Computed values

When the band of the Si-O stretch of OH bonded to Si (2 modes per cell) at the reacting site before the step O-Ru(EtCp)* + N2H4 → O-Ru(NHNH2)* + EtCpH (earlier: Ru(EtCp)(dmpd) binds at O-H and loses dmpd as Hdmpd; dmpd = 2,4-dimethylpentadienyl) on hydroxylated α-cristobalite SiO2(101) (single silanols, 4.9 OH/nm²) (1.6 nm² supercell) is calculated with DFT (PBEsol) (remark: such values missed their lab check in r2SCAN+rVV10; another conformer than in r2SCAN+rVV10), the harmonic band position averaged over modes with intensities as weights is 900 cm⁻¹.